Q: What does r²SCAN+rVV10 give for a film of fcc Cu(111) on cubic Pd3Sn(111), coincidence cell 2?
A: The work of separation is 2.93 J/m², the shortest distance across is 2.46 Å and the contact potential is 0.342 eV.

Task: estimate the r²SCAN+rVV10 result for Fm-3m Al(111) on Pm-3m BaNbO3(111), fit 3.
Answer: work of separation 2.33 J/m², shortest distance across 2.67 Å and contact potential -0.0481 eV

Task: estimate the r²SCAN+rVV10 result for C2/m PaOBr3(001) on R-3m RbDyS2(10-14).
Answer: work of separation 0.198 J/m², shortest distance across 3.15 Å and interface dipole 0.553 eV

Task: estimate the r²SCAN+rVV10 result for a film of orthorhombic Si2CN4(100) on tetragonal AgInSe2(110).
Answer: work of separation 0.804 J/m², shortest distance across 1.89 Å and interface dipole 0.718 eV